Calculated properties

Formula & Functional & Remark & Minimum adsorbate–surface Al–Ru distance [angstrom] & d$_{min}$(Al_ads-Al_surf) [angstrom] & Minimum adsorbate–surface Cl–Ru distance [angstrom] & Minimum adsorbate–surface H–Ru distance [angstrom] & Maximum Al-Cl bond length within the adsorbate [angstrom] & Al–H bond distance in the adsorbate [angstrom] \\
\hline
AlHCl$_{2}$ adsorbed on the Al/Ru termination of RuAl(110) & rev-vdW-DF2 & some starts fell apart, so it may be short-lived & 2.42 & 2.76 & 2.60 & 1.69 & 2.22 & 1.91 \\